First-principles data

[HSE06 on r2SCAN+rVV10 geometries] Sc-substituted wurtzite AlN (50% cation-site substitution), (0001) film at +2% biaxial strain, one quasi-random Al24Sc24N48 cell, uniform polarization reversal through the layered hexagonal structure (remark: not checked against measurements): polarization switching barrier = 14.6 meV per formula unit